trigonal ZnLiNaO₂ (P3m1, trigonal) by r²SCAN -> harmonic mean of the directional hole effective masses 1.131 m_0
CsK2MnO4 (I-42m) by r²SCAN (remark: doubtful) -> harmonic mean of the directional hole effective masses 3.116 m_0